{"formula": "COOH adsorbed on Ru(10-15) precovered with 2.4 Me-amd per nm²", "case": "1.69 nm² cell, Me-amd: N,N'-dimethylacetamidinate", "xc": "rev-vdW-DF2", "shortest O–Ru bond length between adsorbate and surface [Å]": 2.18, "shortest C–Ru bond length between adsorbate and surface [Å]": 2.02, "maximum O-C bond length within the adsorbate [Å]": 1.35, "d(O–H) in the adsorbate [Å]": 0.99}